At the GGA-PBEsol level, BaCa3W2O6F8 (space group P1) (remark: doubtful: the cell and its end members may not have kept one structure) shows a mixing energy relative to Ba2WO3F4 and Ca2WO3F4 in the Cc structure of -11.54 meV atom⁻¹.